Calculated properties

antipolar Pbca-HfO2 with 3.12% of the host cations replaced by calcium and 1.56% of the oxygen sites left vacant to compensate, clamped to the polar phase's (001) plane at -3% biaxial strain, in its own lowest orientation, one quasi-random Hf31CaO63 cell
functional: r2SCAN+rVV10
mean net Bader charge of Ca: 1.57 e
mean net Bader charge of Hf: 2.72 e
mean net Bader charge of O: -1.36 e

monoclinic (P21/c) Hf0.5Zr0.5O2 with Ca on 3.12% of the cation sites and compensating vacancies on 1.56% of the O sites, clamped to the polar phase's (111) plane at 0% biaxial strain, in its own lowest orientation, one quasi-random Zr16Hf15CaO63 cell
functional: r2SCAN+rVV10
remark: the monoclinic phase is strongly distorted
mean net Bader charge of Ca: 1.59 e
mean net Bader charge of Hf: 2.73 e
mean net Bader charge of Zr: 2.69 e
mean net Bader charge of O: -1.36 e

Ca:Hf0.5Zr0.5O2, tetragonal P42/nmc, 3.12% cation-site substitution with 1.56% compensating and 1.56% additional uncompensated O-site vacancies, stress-free, one quasi-random Zr16Hf15CaO62 cell
functional: r2SCAN+rVV10
mean net Bader charge of Ca: 1.58 e
mean net Bader charge of Hf: 2.73 e
mean net Bader charge of Zr: 2.62 e
mean net Bader charge of O: -1.36 e

calcium-doped ZrO2 in the polar Pca2_1 phase, Ca on 3.12% of cation sites with compensating V_O on 1.56% of O sites, clamped to the polar phase's (111) plane at -1% biaxial strain, in its own lowest orientation, one quasi-random Zr31CaO63 cell
functional: r2SCAN+rVV10
mean net Bader charge of Ca: 1.58 e
mean net Bader charge of Zr: 2.69 e
mean net Bader charge of O: -1.35 e